Simulation summary

Compound & Space group & Case & Theory & E_vac − E_VBM [eV] \\
\hline
AlScO3 & #12 & (100) facet & r²SCAN & 6.69 \\